When KErTe2 in R-3m is calculated with HISS, the maximum local spin moment is 3.013 μB. We ran r2SCAN+SOC on tetragonal MnTe in I-4m2 and found that its maximum local spin moment is 4.375 μB and its magnitude of the largest atomic orbital magnetic moment is 0.018 μB. In experiments on MnTe (NiAs type, P63/mmc), the ordered moment is 5 μB (for Mn). We ran HISS on trigonal ZrV2S4Se2 in P-3m1 and found that its maximum local spin moment is 1.757 μB. We ran HSE12s on rhombohedral CsOsF6 in R-3m and found that its maximum local spin moment is 1.772 μB.